Computed values

Within r²SCAN, CaZrWO₆ in P3̄1c is found to have a DOS effective mass md* of the conduction band of 3.5 m₀, an effective conduction band density of states (300 K) of 1.7e+20 per cm³, an energy difference between the first and second conduction bands of 0.02 eV, a hole effective mass mh* of 5.0 m₀, a hole DOS effective mass of 11 m₀ and a 300 K effective density of valence-band states NV of 9e+20 per cm³.

AgCoCl₃ in C2/c was studied in r2SCAN+U+rVV10, where its DOS effective mass md* of the conduction band equals 6.8 m₀, its effective conduction band density of states (300 K) equals 4.4e+20 per cm³, its energy of the next same-spin conduction band above the lowest conduction band equals 0.00 eV, its hole effective mass mh* equals 3.7 m₀, its hole DOS effective mass equals 6.7 m₀ and its 300 K effective density of valence-band states NV equals 4.3e+20 per cm³.

FeVF₆ in R3̄ was studied in r2SCAN+U, where its DOS effective mass md* of the conduction band equals 2.0 m₀, its effective conduction band density of states (300 K) equals 7.2e+19 per cm³, its energy of the next same-spin conduction band above the lowest conduction band equals 0.24 eV, its spin splitting between the conduction band edges equals 1.89 eV, its hole effective mass mh* equals 7.7 m₀ and its hole DOS effective mass equals 15 m₀.

Within r2SCAN+rVV10, ScH₂Cl in R3̄m is found to have a DOS effective mass md* of the conduction band of 3.7 m₀, an effective conduction band density of states (300 K) of 1.8e+20 per cm³, an energy difference between the first and second conduction bands of 0.16 eV, a hole effective mass mh* of 0.075 m₀, a hole DOS effective mass of 0.31 m₀ and a 300 K effective density of valence-band states NV of 4.4e+18 per cm³.

Ba2CeMoO6 in I4/m was studied in r2SCAN+U, where its DOS effective mass md* of the conduction band equals 14 m₀, its effective conduction band density of states (300 K) equals 1.3e+21 per cm³, its energy of the next same-spin conduction band above the lowest conduction band equals 0.00 eV, its hole effective mass mh* equals 10 m₀, its hole DOS effective mass equals 13 m₀ and its 300 K effective density of valence-band states NV equals 1.2e+21 per cm³.

Tl₂VI₄Cl₂ in C2/m was studied in r2SCAN+U+rVV10, where its DOS effective mass md* of the conduction band equals 7.9 m₀, its effective conduction band density of states (300 K) equals 5.6e+20 per cm³, its energy of the next same-spin conduction band above the lowest conduction band equals 0.01 eV, its spin splitting between the conduction band edges equals 0.95 eV, its hole effective mass mh* equals 1.3 m₀ and its hole DOS effective mass equals 3.1 m₀.

Within r2SCAN+U, BaFe(SO4)2 in P-1 is found to have a DOS effective mass md* of the conduction band of 16 m₀, an effective conduction band density of states (300 K) of 1.6e+21 per cm³, an energy of the next same-spin conduction band above the lowest conduction band of 0.05 eV, a hole DOS effective mass of 32 m₀, a 300 K effective density of valence-band states NV of 4.6e+21 per cm³ and a separation of the two highest valence bands in the VBM spin channel of 1.47 eV.

CaLaFeO₄ in I4mm was studied in r2SCAN+U, where its DOS effective mass md* of the conduction band equals 16 m₀, its effective conduction band density of states (300 K) equals 1.6e+21 per cm³, its energy of the next same-spin conduction band above the lowest conduction band equals 0.00 eV, its hole effective mass mh* equals 0.92 m₀, its hole DOS effective mass equals 4.0 m₀ and its 300 K effective density of valence-band states NV equals 2e+20 per cm³.